Compound	Space group	Functional	Remark	net spin moment [μ_B/atom]
Ir₁₆GaSi₁₅	Cm	r2SCAN meta-GGA	-	0.0
Rb₃As	P6₃/mmc	optB86b-vdW	-	0.0
Li3Ba2MgSb4	P-4m2	r2SCAN+rVV10	the magnetic order is undecided	0.1
Nb₅Rh₃	P6₃/mcm	r2SCAN meta-GGA	-	0.0
Sc3InS6	R3	r2SCAN+rVV10	-	0.0
FeMo₇(P₂O₇)₈	P1̄	r2SCAN+U	the magnetic order is undecided	0.1
3C-GaP	-	r2SCAN+rVV10	-	0.0
CoP₃	Im3̄	r2SCAN meta-GGA	-	0.0
Ag₈Mg₃Ga₄NbF₂₈	P1	r2SCAN meta-GGA	the magnetic order is undecided	0.0
LiCd₂GaS₄	I4̄2m	r2SCAN+rVV10	-	0.0
Bi₂(SeO₃)₂(SeO₄)	C2/c	r2SCAN meta-GGA	-	0.0
Ag2HgSnTeSe3	Cm	r2SCAN meta-GGA	-	0.0
NaPt₄Ge₄	I422	r2SCAN meta-GGA	-	0.0
MgIr2B2	Fddd	r2SCAN meta-GGA	-	0.0
Th3P4-type La₃Te₄	-	DFT (PBEsol)	-	0.0
AgGa₅O₈	F4̄3m	r2SCAN meta-GGA	-	0.0
Ag₂AlBS₄	I4̄	B3LYP	-	0.0
Ruddlesden–Popper NaSmTiO₄	P4/nmm	r2SCAN meta-GGA	4f moments left out	0.0
YTiSbO6	P312	r2SCAN+rVV10	-	0.0
ZnIn₂SnP₄	I4̄2m	r2SCAN+rVV10	-	0.0
Bi₅Se₅S₂	C2/m	r2SCAN+rVV10	-	0.0
MgNb₂O₆	Pbcn	HSEsol	-	0.0
LaRh₃Be₂	P6/mmm	r2SCAN meta-GGA	-	0.0
AgCdInSe₃	Cm	r2SCAN+rVV10	-	0.0
Mg₂Ni₃O₈	C2/m	HSEsol	-	0.0
K2HfF6	Fm-3m	r2SCAN meta-GGA	-	0.0
EuSbO4	P21/c	r2SCAN+rVV10	the magnetic order is undecided	1.0
TaW3	Immm	r2SCAN meta-GGA	-	0.0
Ba₃Y₄O₉	R32	r2SCAN meta-GGA	-	0.0
SrWO4	P4/nbm	r2SCAN meta-GGA	-	0.0
Hf2InB	P63/mmc	r2SCAN meta-GGA	-	0.0
Y₄AgTe	P2₁/m	r2SCAN+rVV10	the magnetic order is undecided	0.0